Simulation summary

1. reaction Ru(Me-amd)2(CO)2* → Ru(Me-amd)(CO)2* + Me-amd* on Ru(0001) precovered with 5.0 CH3 per nm², 1.59 nm² cell, Me-amd: N,N'-dimethylacetamidinate: harmonic transition-state theory on RPBE//rev-vdW-DF2 (remark: DFT didn't follow the whole path; may be too fast, as any rise to the separated fragments isn't counted; the reactant is unbound in this method, so this means little) log10 of the forward rate coefficient in s⁻¹ at 200 °C 8.0, log10 of the forward rate coefficient in s⁻¹ at 300 °C 9.0, log10 of the forward rate coefficient in s⁻¹ at 400 °C 9.6
2. ZrF4* + SiH3* → ZrF3* + SiH3F* on Si-terminated ZrSi2(021), indexed in the c < a < b setting: harmonic transition-state theory on r2SCAN+rVV10//rev-vdW-DF2 (remark: the same calculation in rev-vdW-DF2 missed its lab check on barriers; the saddle is only one stage's, and another may be higher; DFT didn't follow the whole path) log10 of the forward rate constant in site⁻¹ s⁻¹ at 200 °C and unit coverages -1.3, log10 of the forward rate constant in site⁻¹ s⁻¹ at 300 °C and unit coverages 1.3, log10 of the forward rate constant in site⁻¹ s⁻¹ at 400 °C and unit coverages 3.1, log10 of the reverse reaction rate per site in s⁻¹ at unit coverages and 300 °C 8.8
3. the reaction Co(CH2CHCH2)(CO)3* → Co(CH2CHCH)(CO)3* + H* on Si-terminated CoSi2(111) precovered with 8.1 Cl per nm², 1.49 nm² cell: harmonic transition-state theory on rev-vdW-DF2 (remark: this method missed its lab check on clean surfaces' barriers; the surface itself rearranges; the barrier may be too high, as the path starts above the reactants' lowest state; the layer rearranges into a higher form than its reference, and a lower one may exist; may be too fast, as any rise to the separated fragments isn't counted) log10 of the forward rate coefficient in s⁻¹ at 200 °C -7.6, log10 of the forward rate coefficient in s⁻¹ at 300 °C -4.2, log10 of the forward rate coefficient in s⁻¹ at 400 °C -1.7
4. the reaction NiCp(NO)* → Ni(Cp)* + NO* on Ni/Si-terminated NiSi(111) precovered with 2.6 N(CH3)2 per nm², 1.16 nm² cell: harmonic transition-state theory on rev-vdW-DF2 (remark: this method missed its lab check on clean surfaces' barriers; the layer rearranges into a higher form than its reference, and a lower one may exist; an adsorbed state may be short-lived; may be too fast, as any rise to the separated fragments isn't counted) log10 of the forward rate coefficient in s⁻¹ at 200 °C 5.8, log10 of the forward rate coefficient in s⁻¹ at 300 °C 7.1, log10 of the forward rate coefficient in s⁻¹ at 400 °C 8.0
5. reaction Ti(N(CH3)2)4* + H* → Ti(N(CH3)2)3* + HN(CH3)2* on Si-terminated C54-TiSi2(111) precovered with 13.2 H per nm², in-plane cell area 1.82 nm²: harmonic transition-state theory on RPBE//rev-vdW-DF2 (remark: the surface itself rearranges; the layer rearranges into a lower form than its reference; the layer has a lower arrangement that the search missed; the search may have missed a lower arrangement of the layer; may include a further rebuilding of the surface; may be too fast, as any rise to the separated fragments isn't counted) log10 of the forward rate constant in site⁻¹ s⁻¹ at 200 °C and unit coverages -8.1, log10 of the forward rate constant in site⁻¹ s⁻¹ at 300 °C and unit coverages -4.4, log10 of the forward rate constant in site⁻¹ s⁻¹ at 400 °C and unit coverages -1.8
6. the reaction Mo(PF3)5* → Mo(PF3)4* + PF3* on Mo/N-terminated β-Mo2N(001): harmonic transition-state theory on rev-vdW-DF2 (remark: this method missed its lab check on barriers; the path may rise further; a lower path, on which other bonds change too, may exist; only an estimate, as no saddle converged) log10 of the forward rate coefficient in s⁻¹ at 200 °C 6.1, log10 of the forward rate coefficient in s⁻¹ at 300 °C 7.2, log10 of the forward rate coefficient in s⁻¹ at 400 °C 8.0, log10 of the reverse reaction rate per site in s⁻¹ at unit coverages and 300 °C -6.1
7. reaction Zr(CH3CH(CH2)CH3)Br3* → Zr(CH3C(CH2)CH3)Br3* + H* on Al-terminated D023-ZrAl3(110): harmonic transition-state theory on optB88-vdW//rev-vdW-DF2 (remark: the same calculation in rev-vdW-DF2 missed its lab check on barriers; the barrier may be too low, as DFT didn't follow the whole path) log10 of the forward rate coefficient in s⁻¹ at 200 °C 8.3, log10 of the forward rate coefficient in s⁻¹ at 300 °C 9.1, log10 of the forward rate coefficient in s⁻¹ at 400 °C 9.7, log10 of the reverse reaction rate per site in s⁻¹ at unit coverages and 300 °C 8.4
8. dissociation of adsorbed MoOCl3 into adsorbed MoOCl2 and Cl on C2H5-precovered Mo(110) (3.6 C2H5 per nm²), in-plane cell area 1.12 nm²: harmonic transition-state theory on r2SCAN+rVV10//rev-vdW-DF2 (remark: the same calculation in rev-vdW-DF2 missed its lab check on clean surfaces' barriers; it may split as it lands; the layer rearranges into a higher form than its reference, and a lower one may exist; may be too fast, as any rise to the separated fragments isn't counted; further bonds break past the saddle) log10 of the forward rate coefficient in s⁻¹ at 200 °C 10.0, log10 of the forward rate coefficient in s⁻¹ at 300 °C 10.4, log10 of the forward rate coefficient in s⁻¹ at 400 °C 10.7
9. splitting of surface-bound TaBr5 into adsorbed TaBr4 and one bromine adatom on the aluminum-terminated (110) face of Al3Ta precovered with 17.2 hydrogen atoms per square nanometer, in-plane cell area 1.4 nm²: harmonic transition-state theory on optB88-vdW//rev-vdW-DF2 (remark: the same calculation in rev-vdW-DF2 missed its lab check on clean surfaces' barriers; the surface itself rearranges; the layer rearranges into a higher form than its reference, and a lower one may exist; it may split as it lands; the saddle has no imaginary mode on a rigid slab; the search may have missed a lower arrangement of the layer; may include a further rebuilding of the surface; the saddle is mainly another motion than the bond's breaking; may be too fast, as any rise to the separated fragments isn't counted) log10 of the forward rate coefficient in s⁻¹ at 200 °C 9.0, log10 of the forward rate coefficient in s⁻¹ at 300 °C 9.6, log10 of the forward rate coefficient in s⁻¹ at 400 °C 10.0
10. reaction Rh(cod)(Cp)* → Rh(Cp)* + cod* on Rh(211) precovered with 7.9 O per nm², 1.78 nm² cell, cod: 1,5-cyclooctadiene: harmonic transition-state theory on rev-vdW-DF2 (remark: this method missed its lab check on clean surfaces' barriers; the surface itself rearranges; the layer rearranges into a higher form than its reference, and a lower one may exist; an adsorbate's ring lies on the surface, and has nearly left its metal; DFT didn't follow the whole path; may be too fast, as any rise to the separated fragments isn't counted) log10 of the forward rate coefficient in s⁻¹ at 200 °C 3.8, log10 of the forward rate coefficient in s⁻¹ at 300 °C 6.0, log10 of the forward rate coefficient in s⁻¹ at 400 °C 7.5
11. the reaction Si2H6* → 2 SiH3* on Si-terminated MnP-type RhSi(011) (axes b < a < c) precovered with 12.6 Si per nm², 1.58 nm² cell: harmonic transition-state theory on r2SCAN+rVV10//rev-vdW-DF2 (remark: the same calculation in rev-vdW-DF2 missed its lab check on clean surfaces' barriers; the search may have missed a lower arrangement of the layer) log10 of the forward rate coefficient in s⁻¹ at 200 °C 4.1, log10 of the forward rate coefficient in s⁻¹ at 300 °C 5.5, log10 of the forward rate coefficient in s⁻¹ at 400 °C 6.4, log10 of the reverse reaction rate per site in s⁻¹ at unit coverages and 300 °C -5.0, base-10 logarithm of the reactive sticking coefficient at 300 °C -6.1
12. the reaction Ir(hfac)(CO)2* → Ir(CO)2* + hfac* on Ir(111) precovered with 11.2 Al per nm², 1.61 nm² cell, hfac: hexafluoroacetylacetonate: harmonic transition-state theory on r2SCAN+rVV10//rev-vdW-DF2 (remark: the same calculation in rev-vdW-DF2 missed its lab check on clean surfaces' barriers; the surface itself rearranges; it may split as it lands; the search may have missed a lower arrangement of the layer; the saddle is mainly another motion than the bond's breaking; may be too fast, as any rise to the separated fragments isn't counted; further bonds break past the saddle) log10 of the forward rate coefficient in s⁻¹ at 200 °C 10.9, log10 of the forward rate coefficient in s⁻¹ at 300 °C 11.2, log10 of the forward rate coefficient in s⁻¹ at 400 °C 11.5